r2SCAN meta-GGA run on amorphous In-Ga mixed oxide with a molar In-to-Ga ratio of 1:2, O atom (bonded to 3 Ga at 1.84 to 1.96 Å), quenched, defect-free, sample ID 8 (remark: such values missed their lab check; a learned potential made the glass) finished: ¹⁷O quadrupole coupling C_Q (eQV_zz/h) = 6.00 MHz, asymmetry η_Q of the quadrupole coupling tensor = 0.21